First-principles data

AlGaNP [P222$_1$, No. 17] / PBEsol (remark: doubtful) / N(E) within ~0.4 eV of E$_F$ 0.060 states/eV per atom
SiAl$_7$ [P4/mmm, No. 123] / PBE / N(E) within ~0.4 eV of E$_F$ 0.407 states/eV per atom
Pt [Fm-3m], neutral Pt vacancy, 27-atom cell / r²SCAN / N(E) within ~0.4 eV of E$_F$ 1.337 states/eV per atom
FeV$_3$Zr$_2$ [R-3m, No. 166], Mo incorporated on the Zr sublattice, substituted fraction x = 1/8 / PBEsol / N(E) within ~0.4 eV of E$_F$ 0.977 states/eV per atom